monoclinic GaFeLa2O6 (space group P21/c, monoclinic) by hybrid DFT (HSE06) → theoretical energy band gap 3.71 eV